| compound | symmetry | case | method | remark | result |
|---|---|---|---|---|---|
| Mo₂RhNi | Pmmm | (110)-oriented surface, 8.8 Å film | HSE06 | - | computed energy band gap 0.00 eV |
| Sr₃Ti₂AlO₉ | P-3m1 | neutral O vacancy (V_O) (next to 2 Ti), 45-atom cell, from the pure elements | PBEsol | - | defect formation energy 0.13 eV |
| Al₂B₅N₇ | Cm | neutral Al vacancy (V_Al), 70-atom cell | HSE06 | - | computed energy separation between the highest filled and lowest empty states 0.156 eV; M_tot per cell 3 μB; maximum local spin moment 0.488 μB |
| Sn₃PtS₄Se₄ | P3m1 | Sb-on-Sn substitution (Sb_Sn) (site 1 of 3), 1 in 9 | SG4 | doubtful: it includes the strain energy of another functional's geometry | substitution energy 0.74 eV |
| beta-NaFeO2-type magnesium silicon nitride | - | Re-on-Mg substitution (Re_Mg), 25% Re | r²SCAN0 | - | computed energy separation between the highest filled and lowest empty states 2.323 eV; M_tot per cell 1 μB |
| K₂Cd₂STeSe | Cm | - | SevenNet-l3i5 (machine-learned potential) | - | aggregate shear-wave velocity VS 1.370 km/s; Debye temperature from elastic wave velocities 141.8 K |
| YNi4Zn8 | C2/m | Pt substituting for Ni, 1 in 8 | r²SCAN+rVV10 | - | substitution energy -0.86 eV |
| La₂RuCo₃ | P6₃/mmc | - | HSE06 | - | D(E) averaged from about 0.4 eV below to about 0.4 eV above EF 0.598 states/eV per atom |
| TiGeO4 | I41md | neutral Ge vacancy, 48-atom cell | DD-r²SCANH | doubtful: the moment doesn't fit the electron count, so bands are partly filled on this k-mesh | computed largest energy gap near the Fermi level 1.280 eV; computed energy separation between the highest filled and lowest empty states 0.000 eV; M_tot per cell 3.75 μB; maximum local spin moment 0.756 μB |
| Ca2Pd4AlGe3 | P-4m2 | neutral Pd interstitial, 30-atom cell | r2SCAN | - | D(E) averaged from about 0.4 eV below to about 0.4 eV above EF 0.447 states/eV per atom |
| Ga₃N₂P | Cmc2₁ | (110)-oriented surface, 10.2 Å film | HSE06 | - | computed energy band gap 2.63 eV |
| MgCd₄S₃Te₂ | I-4m2 | - | r²SCAN+D3(BJ)-ATM | - | average volume per atom 28.3 Å3/atom |
| Pt₃GaO₈ | R-3m | Hg-on-Ga substitution (Hg_Ga), 1 in 4 | r²SCAN+D3(BJ) | - | a 6.210 Å; c-axis length 12.72 Å; ⟨dNN⟩ (dopant site, 6-fold coordination) 2.164 Å; relative change in volume per atom 0.990 % |
| Hg₂ZnSeTe₂ | P3m1 | neutral Se on the Hg site (Se_Hg) (next to 4 Te), 24-atom cell, from the pure elements | LDA | - | defect formation energy 1.88 eV |
| NaZr₂VF₁₁ | C2/m | S-on-F substitution (S_F) (site 4 of 5), 1 in 22 | rMS-RPBEl | doubtful: it includes the strain energy of another functional's geometry | substitution energy 4.49 eV |
| VMo | Fd-3m | (001)-oriented surface, 10.6 Å film | LDA+SOC | doubtful: it includes the strain energy of another functional's geometry | surface energy 3.70 J/m^2 |
| calcium nitride chloride | P6₃/mmc | (11-20)-oriented surface, 7.2 Å film | r²SCAN+D3(BJ) | doubtful: the result may owe much to the strain of another method's geometry | electron affinity χ 1.50 eV |
| CaNi₄Al₈ | C2/m | neutral Al vacancy (V_Al) (14-fold site), 26-atom cell | r²SCAN-L | - | D(E) averaged from about 0.4 eV below to about 0.4 eV above EF 0.381 states/eV per atom |
| copper selenophosphate | I-42m | Sb-on-P substitution (Sb_P), 1 in 5 | r2SCAN | - | a 5.524 Å; c-axis length 10.94 Å; ⟨dNN⟩ (dopant site, 4-fold coordination) 2.567 Å; relative change in volume per atom 2.108 % |
| strontium nitride fluoride | Fd-3m | - | HSE06 | - | conduction-band effective mass 0.37 m_e |
| MgPSe₃ | - | S-on-Se substitution (S_Se) in a sheet, 1 in 24 | HISS | - | electron affinity χ 3.33 eV |
| CrCu8 | I4/mmm | (001) surface, 7.3 Å film | HSE06 | doubtful: it includes the strain energy of another functional's geometry | surface energy 1.37 J/m^2 |
| CsMnF4 | P4/n | Ni substituting for Mn, 1 in 4 | PBEsol | - | M_tot per cell 13 μB; maximum local spin moment 3.174 μB |
| Co₄BC | Fdd2 | - | optB88-vdW | doubtful: it includes the strain energy of another functional's geometry | energy of mixing ΔE_mix (reference states: Co₂C and Co₂B, both in space group Pnnm) 28.04 meV/atom |
| gadolinium pyrosilicate | P2₁/c | (010)-oriented surface, 16.5 Å film | HISS | - | maximum local spin moment 6.926 μB |
| MoW2Ni3P3 | Amm2 | - | MACE-MPA-0 (machine-learned potential) | - | B0 291 GPa |
| BeZn4S5 | I-4m2 | Cu substituting for Zn (site 2 of 2), 1 in 20 | r2SCAN | - | M_tot per cell 1 μB; maximum local spin moment 0.399 μB |
| Sr₃TiAl₂O₉ | P-3m1 | neutral O vacancy (V_O) (next to 2 Al), 45-atom cell, from the pure elements | MACE-MPA-0 (machine-learned potential) | - | defect formation energy 0.47 eV |
| MgCd₃SSe₃ | Pm | - | PBEsol | - | B0 53 GPa |
| Al₃B₅N₅P₃ | P1 | neutral P vacancy (V_P) (next to 4 B), 32-atom cell | rVV10 | - | M_tot per cell 1 μB; maximum local spin moment 0.117 μB |
| gamma-cuprous iodide | - | (110)-oriented surface, 12.6 Å film | r2SCAN | - | mean nearest-neighbour distance 2.562 Å; film thickness t from the outermost nuclear positions 10.96 Å; separation of the closest pair of atoms 2.526 Å |
| Ga3PAs2 | C2221 | (110) surface, 10.6 Å film | HSE06 | - | computed Eg^dir 1.663 eV |